Calculated properties

With PBEsol, we obtain for Cd substituting for Ag (site 3 of 3) in ZrAg5 [P4/mmm] (1 in 20) a density of states within about 0.4 eV of the Fermi energy of 0.481 states/eV per atom.